First-principles data

Q: What does DFT-HSE06 give for C on O's site with added H near the interface of amorphous HfO2 on amorphous InGaZnO4 (6.1 Å into the amorphous InGaZnO4 from interface 1) (remark: one site in one model; the passivant doesn't stay bonded at the defect; its depth differs with its charge)?
A: The integrated spin density in charge state +7 is 0.00 Bohr magnetons.

Q: What does DFT-r2SCAN give for one impact of a neutral 25 eV Ar atom on reconstructed, unterminated β-Si₃N₄(0001) slab (incident along the normal, on a line that passes 1.78 Å from N 0.8 Å below the top and 0.46 Å from Si 1.9 Å below the top, slab at 0 K, at the moment of the greatest force on the projectile) (remark: not checked against measurements; one trajectory, not a mean)?
A: The potential energy relative to the slab at rest and the projectile at infinity is 14.28 eV.